{"formula": "Ca2TeBrCl", "sg": "R3m", "xc": "HSE06+D3", "calculated VBM–CBM gap [eV]": 2.89}
{"formula": "ThTbSe2(10-14) slab", "sg": "R-3m", "xc": "DFT-PBEsol", "surface energy σ [J/m2]": 0.66}
{"formula": "Sn2BeZnCs4Te8", "sg": "P42/nnm", "xc": "r2SCAN+rVV10", "incompressibility [GPa]": 20}
{"formula": "Pb4Ti3GeO12", "sg": "I4mm", "xc": "DFT-r2SCAN", "shear modulus μ [GPa]": 49, "Young's modulus of elasticity [GPa]": 122}
{"formula": "Ga3Te2Se", "sg": "Cmcm", "case": "(001) surface", "xc": "r2SCAN+rVV10", "surface energy σ [J/m2]": 0.12}
{"formula": "zinc blende LiCl", "xc": "DFT-r2SCAN", "density ρ [g/cm^3]": 1.72, "formation energy with respect to competing phases [meV per atom]": 6, "atomization energy per atom [eV/atom]": 3.50, "experiment": "LiCl (Fm-3m): cohesive energy = 689.66 kJ/mol (standard enthalpy of atomisation at 298 K); LiCl (cubic, Fm-3m): density = 2.07 g/cm³ (298 K)"}
{"formula": "MoZn3N4", "sg": "Pmn21", "xc": "at 0 K, r2SCAN", "maximum clamped Pockels coefficient r^S [pm/V]": 1.96, "maximum clamped n³r/ε (ε along the applied field) [pm/V]": 2.75, "clamped n³r along the optimal direction [pm/V]": 38.1}
{"formula": "As2Se5", "sg": "Fdd2", "xc": "DD-RSH-CAM with spin-orbit coupling", "offset of the lowest direct gap above the band gap calculated with DD-RSH-CAM [eV]": 0.07}